First-principles data

Q: What does r2SCAN+rVV10 give for the band of the umbrella of CH3 bonded to Ga and Mo (one mode per cell) at the reacting site after the step GaMe3 → GaMe2* + Me* on clean (110) surface of molybdenum (1.1 nm² cell) (remark: not checked against measurements; the product may have lower forms)?
A: The surface-normal component of the infrared intensity per cell is 0.2 km/mol.

Q: What does optB88-vdW//rev-vdW-DF2 give for SiH<sub>2</sub>I<sub>2</sub>* → SiHI<sub>2</sub>* + H* on TaSi<sub>2</sub>(10-12), Si-terminated, 3.9 N(CH<sub>3</sub>)<sub>2</sub> nm⁻² precoverage (1.53 nm² cell) (remark: the same calculation in rev-vdW-DF2 missed its lab check on clean surfaces' barriers; an adsorbed state may be short-lived; it may split as it lands; the layer rearranges into a higher form than its reference, and a lower one may exist; the barrier may be far too high, as the top wasn't joined to the reactant; no saddle, as the path falls straight to the products)?
A: The E<sub>a</sub> along the proposed path (from the adsorbed reactant) is 0.79 eV.

Q: What does harmonic transition-state theory on rev-vdW-DF2 give for (CH<sub>3</sub>)<sub>3</sub>CNH<sub>2</sub>* → CH<sub>3</sub>C(CH<sub>2</sub>)(CH<sub>3</sub>)NH<sub>2</sub>* + H* on Ru(0001) precovered with 1.3 dmbd nm⁻² (1.59 nm² cell, dmbd: 2,3-dimethylbutadiene) (remark: this method missed its lab check on clean surfaces' barriers; any barrier to entering the layer is left out; may be too fast, as any rise to the separated fragments isn't counted)?
A: The log10 of the reactive uptake coefficient at 300 °C, excluding site blocking by the layer is 0.0.

Q: What does r2SCAN on HSE06 geometries give for the Cd–S complex (Cd<sub>Ga</sub>–S<sub>N</sub>) in GaN (charge +1, spin 1/2, about C1 symmetry, nucleus: S with 3 Ga at 2.22 to 2.24 Å and 1 Cd at 2.40 Å, part of the defect, 3.48 Å from the atom with the most spin)?
A: The C<sub>Q</sub>(³³S) is 7.15 MHz and the spin-up minus spin-down electron count in the atom's Voronoi cell is 0.013 electrons.